[r2SCAN with HSE06's shift] amorphous Hf–Y–O–N (28 at.% Hf, 7.4 at.% Y, 59.4 at.% O and 5.2 at.% N) (remark: a learned potential made the glass): calculated optical band gap (Tauc) = 4.35 eV, refractive index at 633 nm = 2.127
[r2SCAN with HSE06's shift] amorphous GeAsTe (atomic ratio Ge:As:Te = 20:36:44) (remark: a learned potential made the glass; this method failed a lab check: Tauc gap, between like materials): calculated optical band gap (Tauc) = 0.603 eV
[r2SCAN with HSE06's shift] amorphous Sn21.8Si10.1In1.7O66.4 (remark: a learned potential made the glass): calculated optical band gap (Tauc) = 2.93 eV, refractive index at 633 nm = 1.890
[r2SCAN with HSE06's shift] amorphous Al–Ba–O–N (32.2 at.% Al, 13.8 at.% Ba, 37.8 at.% O and 16.2 at.% N) (remark: a learned potential made the glass): calculated optical band gap (Tauc) = 3.96 eV, refractive index at 633 nm = 1.850